DFT results

Q: What does rev-vdW-DF2 give for the band of the Si-O stretch of O bonded to Hf and Si (mixed with the symmetric Hf-O stretch of O bonded to Hf and Si; the higher in wavenumber of 2 such; one mode per cell) at the reacting site after the step O-H* + O-HfCl3* → (O)2HfCl2* + HCl (earlier: HfCl4 binds at O-H and loses Cl as HCl) on amorphous SiO2 with 4.1 OH/nm² (cell covering 1.5 square nanometres) (remark: not checked against measurements; one small patch, and a learned potential made the glass; the product may have lower forms)?
A: The infrared intensity (per cell, field normal to the surface) is 260 km/mol.

Q: What does DFT (PBEsol) give for the band of the scissor of AsH2 bonded to Ge (one mode per cell) at the reacting site after the step AsH3(g) → AsH2* + H* (at neighbouring atoms of two dimers in one row (bare Ge and bare Ge)) on bare Si(001) slab with the (2×1) reconstruction (cell covering 2.4 square nanometres) (remark: not checked against measurements; the product may have lower forms; rough, from few k-points)?
A: The infrared intensity (per cell, summed over both in-plane directions) is 32 km/mol.

Q: What does r²SCAN+rVV10 give for the band of the torsion of OH bonded to Hf (3 modes per cell) on hydroxylated monoclinic HfO2(-111), with 2.3 terminal OH, 2.3 bridging OH and 2.3 H2O per nm² (1.3 nm² cell) (remark: not checked against measurements)?
A: The infrared intensity (per cell, field normal to the surface) is 2.0 km/mol.

Task: estimate the r²SCAN+rVV10 result for the band of the bend of SiH bonded to three N (mixed with the antisymmetric Si-N stretch of NH bonded to two Si; the higher in wavenumber of 2 such; 3 modes per cell) on β-Si3N4(0001) with 6.0 Si-H and 6.0 NH per nm² (cell covering 1.5 square nanometres) (remark: not checked against measurements; less sure, as it couples to atoms that were held).
Answer: infrared intensity (per cell, field normal to the surface) 40 km/mol